| Formula | Symmetry | Case | Method | Remark | Result |
|---|---|---|---|---|---|
| Pt3Zn2Sb | P-3m1, #164 | constrained to the Rh3Zn2Sb lattice | PBEsol | - | density of states within about 0.2 eV of the Fermi level 0.356 states/eV per atom; Drude plasma energy (mean over directions) 6.240 eV; Drude plasma energy (in the basal plane) 5.945 eV; Drude plasma energy (along c) 6.792 eV; resistivity times mean free path, ρλ (mean over directions) 10.08 10⁻¹⁶ Ω m²; resistivity times mean free path, ρλ (in the basal plane) 11.22 10⁻¹⁶ Ω m² |
| Ti3Cu | Fm-3m, #225 | - | r2SCAN | - | spin polarisation near the Fermi level -23.12 % |
| Sr3Ga2O6 | I4/mmm, #139 | - | DD-r2SCANH | - | calculated band gap 4.04 eV |
| Ti2Hf2CN3 | Imm2 | - | PBEsol | - | volume 10.6 Å³ per atom |
| TiW2NbC2 | Pm | - | r2SCAN | - | formation energy -0.46 eV per atom |
| SnGe4Se4Te | R3m, #160 | - | r2SCAN+rVV10 | - | lattice constant a 4.022 Å; lattice constant c 52.73 Å; density 5.749 g/cm³; mean distance to the nearest neighbour 2.713 Å |
| HfMoS2Te2 | P-6m2, #187 | - | vdW-DF2 | - | formation energy -0.85 eV per atom |
| Pt3Zn | P-6m2, #187 | - | PBEsol+SOC | - | calculated band gap 0.00 eV |
| PdWP2 | P63/mmc, #194 | - | PBEsol | - | volume 14.8 Å³ per atom |
| RbNaAg2Te2 | P-3m1, #164 | - | r2SCAN | - | volume 29.8 Å³ per atom |
| BaSrHf3Se8 | Cm | - | HLE17 | - | hole mass (harmonic mean over directions) 1.777 m_e |
| Nb2CN | Amm2, #38 | - | HSE06 | - | density of states within about 0.4 eV of the Fermi level 0.268 states/eV per atom |
| Ba3Sb2O8 | R-3m, #166 | (0001) biaxial strain, ε = -2.4% | r2SCAN | - | energy relative to the unstrained cell 7.065 meV/atom; mean in-plane stress, positive in tension -2.803 GPa |
| Cs4KCuO2Se | P4/mmm, #123 | - | LDA | - | mean electron effective mass 0.44 electron masses |
| SrAu2As2 | I4/mmm, #139 | constrained to the SrPd2As2 lattice | HSE06 | - | density of states within about 0.2 eV of the Fermi level 0.276 states/eV per atom |
| MgCN2 | R-3m | -2.4% uniaxial strain along [11-20], other dimensions held | PBEsol | - | energy relative to the unstrained cell 3.296 meV/atom; uniaxial stress, positive in tension -3.843 GPa |
| Mg2BeS3 | Cc, #9 | strained +4.5% in shear between [010] and [001] | PBEsol0 | - | calculated smallest direct gap 5.178 eV |
| Na3BiS4 | I-43m, #217 | - | PBEsol | - | formation energy -0.64 eV per atom |
| RbNa2Sc3S6 | Cm, #8 | constrained to the RbNa2Sc3Se6 lattice | HSE06 | doubtful: a control may not isolate what it is meant to, or may not be quite as described | calculated smallest direct gap 3.393 eV |
| Mg2Sn2SSe3 | Pmm2, #25 | - | r2SCAN | - | hole mass (harmonic mean over directions) 0.279 m_e |
| MgSc2SiO6 | R3, #146 | - | SevenNet-0 (machine-learned potential) | - | volume 10.3 Å³ per atom |
| Cd2HgBe2Se5 | R3m | on the lattice of Cd2HgBe2S5 | RS-DDH | - | calculated smallest direct gap 1.709 eV |
| HfSi3C4 | Amm2, #38 | - | HSE06 | - | calculated smallest direct gap 2.511 eV |
| CoNiZnGe | I-4m2, #119 | - | HSE06 | without LO-TO splitting | highest zone-center phonon frequency 247 cm⁻¹ |